Calculated properties

Crystal & System & Theory & Remark & Energy relative to the polar Pca21 film [meV per formula unit] \\
\hline
antipolar Pbca phase of ZrO2 with Ba substituted on 3.12% of the cation sites and 1.56% of the O sites vacant for charge compensation & εxx = εyy = 0% referred to the polar phase's (001) plane, this phase's own lowest-energy orientation, one SQS realization, Zr31BaO63 & DFT (PBEsol) & not checked against measurements & -10.6 \\
La-doped m-Hf0.5Zr0.5O2 (P21/c), 6.25 cat% La, with 1.56% compensating O vacancies & εxx = εyy = -3% referred to the polar phase's (001) plane, this phase's own lowest-energy orientation, one SQS realization, Hf15Zr15La2O63 & DFT (r2SCAN) & not checked against measurements & -15.5 \\
monoclinic P21/c HfO2 doped with 6.25% Ce on the cation sites & εxx = εyy = +2% referred to the polar phase's (111) plane, this phase's own lowest-energy orientation, one SQS realization, Hf30Ce2O64 & DFT (PBEsol) & not checked against measurements & -11.9 \\
antipolar Pbca phase of HfO2 with Ba substituted on 3.12% of the cation sites and 1.56% of the O sites vacant for charge compensation & εxx = εyy = +2% referred to the polar phase's (001) plane, this phase's own lowest-energy orientation, one SQS realization, Hf31BaO63 & r2SCAN+rVV10 & not checked against measurements & -34.2 \\
antipolar orthorhombic (Pbca) HfO2 with Sr on 3.12% of the cation sites and compensating vacancies on 1.56% of the O sites & clamped to the polar phase's (001) plane at -3% biaxial strain, in its own lowest orientation, one quasi-random Hf31SrO63 cell & HSE06 on r2SCAN+rVV10 geometries & not checked against measurements & -98.3 \\
non-ferroelectric orthorhombic HfO2 with Pbcn symmetry & εxx = εyy = -3% referred to the polar phase's (001) plane, this phase's own lowest-energy orientation & DFT (PBEsol) & not checked against measurements & -5.6 \\
antipolar orthorhombic (Pbca) ZrO2 & clamped to the polar phase's (001) plane at -2% biaxial strain, in its own lowest orientation & HSE06 on r2SCAN+rVV10 geometries & not checked against measurements & -32.7 \\
Mg-doped m-ZrO2 (P21/c), 3.12 cat% Mg, with 1.56% compensating O vacancies & εxx = εyy = +1% referred to the polar phase's (111) plane, this phase's own lowest-energy orientation, one SQS realization, Zr31MgO63 & DFT-LDA & not checked against measurements; the monoclinic phase is strongly distorted & 21.1 \\
monoclinic P21/c Hf0.5Zr0.5O2 doped with 6.25% Ce on the cation sites & εxx = εyy = +3% referred to the polar phase's (111) plane, this phase's own lowest-energy orientation, one SQS realization, Hf15Zr15Ce2O64 & r2SCAN+rVV10 & not checked against measurements & -41.3 \\
Y-doped m-ZrO2 (P21/c), 6.25 cat% Y, with 1.56% compensating O vacancies & εxx = εyy = -1% referred to the polar phase's (001) plane, this phase's own lowest-energy orientation, one SQS realization, Zr30Y2O63 & DFT-LDA & not checked against measurements & -15.8 \\
polar orthorhombic Hf0.5Zr0.5O2 (space group 29) with a cation-site Ti fraction of 6.25% & εxx = εyy = 0% referred to the polar phase's (111) plane, this phase's own lowest-energy orientation, one SQS realization, Hf15Zr15Ti2O64 & DFT (PBEsol) & not checked against measurements & 0.0 \\
antipolar orthorhombic Pbca HfO2 with 3.12% uncompensated O vacancies on the O sites & in-plane lattice fixed to that of the (111)-oriented polar phase under -2% biaxial strain, own lowest-energy orientation, Hf32O62 supercell & DFT (r2SCAN) & not checked against measurements & -23.3 \\